DFT results

* Cu (space group Fm-3m), germanium impurity atom on the (111) facet, stepped (557) surface, no reconstruction, close-packed A steps, one topmost-layer Cu in the middle of the 12.4 Å wide terrace replaced by Ge every 7.6 Å along the step direction: DFT (PBEsol) (remark: converged only to about 0.04 eV) work function minus that of the bare surface 0.00 eV